C₂H₄N₄ in Cc, monoclinic
functional: MGGAC
computed bandgap: 5.69 eV

Hg2SeS in P-4m2
functional: PBEsol
computed bandgap: 0.00 eV

Mg₂ZrCu in I4/mmm, tetragonal
functional: TM
computed bandgap: 0.00 eV

La3SnO2 in I4/mmm
functional: HSE12
computed bandgap: 0.00 eV

K2NaLiPbO4 in Cm
functional: HSE06
computed bandgap: 2.68 eV

HfZrSnS₃Se₃ in Cm, monoclinic, lattice fixed to that of HfZrTiS₃Se₃
functional: r²SCAN+D3(BJ)
computed bandgap: 0.51 eV

Sr₅Bi₂OSe in P4/mmm, tetragonal
functional: HSE06
computed bandgap: 1.45 eV

Co₂PtNi₃ in P3m1, trigonal, biaxially strained by -1.2% in the (0001) plane
functional: WC
computed bandgap: 0.00 eV

Co₂ZrSi₂ in I4/mmm, tetragonal, -1% [100] uniaxial strain
functional: HSE06
computed bandgap: 0.00 eV

Mo₂Al₃ in I4/mmm, tetragonal, biaxially strained by +2.4% in the (001) plane
functional: AM05
computed bandgap: 0.00 eV

Mo₂NbSnS₈ in Amm2, orthorhombic
functional: LDA
computed bandgap: 0.00 eV

Sc₄ZrAg₅ in P4/mmm, tetragonal
functional: r²SCAN+SOC
computed bandgap: 0.00 eV

TiSi₃O₈ in Cmmm, orthorhombic
functional: DD-PBE0
computed bandgap: 4.03 eV

ZrNAt in Pmmn
functional: HSE06+D3(BJ)
computed bandgap: 1.57 eV

Lu2ScAlO6 in C2/m, -3% uniaxial strain along [010]
functional: HSE06
computed bandgap: 5.47 eV

RhPtNiGa in F4̄3m, cubic, +2.25% (110) biaxial strain, out-of-plane dimension fixed
functional: r2SCAN
computed bandgap: 0.00 eV

Nb₃Mn₅Co₃Ga in P3m1, trigonal
functional: HSE06
computed bandgap: 0.00 eV

C₁₆H₂Br₂F₁₀N₄ in P1̄, triclinic, under an applied pressure of 4 GPa
functional: GW (G0W0@HSE06)
computed bandgap: 4.13 eV

Pb₂HgS₃ in Immm, orthorhombic
functional: vdW-DF-C09
computed bandgap: 0.00 eV

ZrTeHI in R3m, rhombohedral
functional: rVV10
computed bandgap: 1.18 eV

CaFeCl₅ in C2/c, monoclinic
functional: HISS
remark: not the ground state
computed bandgap: 2.84 eV

Ir2AgPt3Ni2Al8 in Amm2
functional: HSE06
computed bandgap: 0.00 eV

Ti₂Co₃NiAl₁₀ in Amm2, orthorhombic, -0.8% [010] uniaxial strain
functional: HSE06
computed bandgap: 0.00 eV

Mg₃Y₂CuAu in C2, monoclinic, ordered, space group Amm2
functional: r2SCAN
computed bandgap: 0.00 eV